DFT results

bare Si(100), with buckled dimers (p(2×2)), Si atom (bonded to 3 H and N; one of 3 alike) of intact adsorbed trisilylamine, coverage 0.85 per nm² by PBEsol ΔSCF on r2SCAN+rVV10 geometries (remark: not checked against measurements; at best metastable, as a reacted form is lower) → Si 2p3/2 core-level shift with respect to gaseous SiH₃(NSi₂H₆) (its Si bound to 3 H and N) -0.61 eV
(101) surface of α-cristobalite SiO₂ with a single-silanol density of 4.9 nm⁻², Si atom (in a molecule with no bond to the surface; bonded to N and 3 C) of intact adsorbed SiMe3(NMe2), surface concentration Γ = 0.61 nm⁻² by r2SCAN ΔSCF on r2SCAN+rVV10 geometries (remark: not checked against measurements) → ΔBE(Si 2p3/2) vs. Si bonded to N and 3 C in Me3SiNMe2(g) 0.26 eV, initial-state part of the Si 2p3/2 shift (relative to Si bonded to N and 3 C in gaseous SiMe3(NMe2)) 0.89 eV, final-state (screening) part of the Si 2p3/2 shift (relative to Si bonded to N and 3 C in gaseous SiMe3(NMe2)) -0.63 eV
pristine Ru(0001), Si atom (bonded to 3 Cl and Si; one of 2 alike) of intact adsorbed Si2Cl6, surface concentration Γ = 0.99 nm⁻² by RPBE ΔSCF on r2SCAN+rVV10 geometries (remark: not checked against measurements; at best metastable, as a reacted form is lower) → work-function-corrected Si 2p3/2 BE shift (adsorbate-free surface Φ added) relative to Si bonded to 3 Cl and Si in gas-phase Si₂Cl₆ -1.41 eV